compound, symmetry, system, method, remark, "equilibrium activation energy of diffusion by Al vacancies, from its most stable site (Au-rich) [eV]", "equilibrium activation energy of diffusion by Al vacancies, from its most stable site (Al-rich) [eV]"
cubic AuAl2, "Fm-3m, #225", "Si solute, rich limits from the elemental reference phases or the onset of spontaneous vacancy formation, neglecting secondary compound phases", optB86b-vdW on r2SCAN geometries, the same calculation in r2SCAN missed its lab check, 1.94, 3.39